r2SCAN, on the structure from HSEsol predicts that YScS<sub>3</sub> in #62 has a high-frequency dielectric constant calculated with r2SCAN of 7.36.
r2SCAN+rVV10 predicts that Fe2KS4Tc in Cm has an average volume per atom of 24.3 Å³/atom.
r2SCAN+D4 gives BiXeF<sub>7</sub> in #11 a lattice energy of 80.2 kJ/mol.
r²SCAN predicts that CaZrAsN in P4/nmm has a formation energy from the elements of -1.58 eV/atom.
r2SCAN+rVV10 gives InSiI5 in P-1 a crystallographic density D<sub>x</sub> of 4.31 g cm⁻³, a formation energy with respect to competing phases of 65 meV per atom and a cohesive energy E<sub>c</sub> of 2.54 eV/atom.
r2SCAN+U predicts that Mn<sub>2</sub>F<sub>5</sub> in #2 has a magnetic moment per atom of 0.00 μB per atom.
GGA-PBE predicts that CsTiBr<sub>3</sub> in #194 has a maximum magnetic moment on an individual atom of 1.31 μB, a volume magnetization μ<sub>0M</sub> of 0.00 T and an energy by which FM order is favored over the best competing order of -35 meV per magnetic atom.
r2SCAN+rVV10 predicts that Cs<sub>2</sub>PdBr<sub>4</sub>Cl<sub>2</sub> in #139 has a magnetic moment per atom of 0.00 μB per atom.
HSE predicts that Cs<sub>2</sub>NiSbAs in #38 has a calculated energy gap of 1.30 eV.
r2SCAN+rVV10 gives CsTlSnSe<sub>3</sub> in #2 a magnetic moment per atom of 0.00 μB per atom.
r²SCAN predicts that TlLaTe<sub>2</sub> in #166 has an average volume per atom of 38.3 Å³/atom.
r2SCAN+rVV10 gives CsAu3P2H2 in P-3m1 an average volume per atom of 24.8 Å³/atom.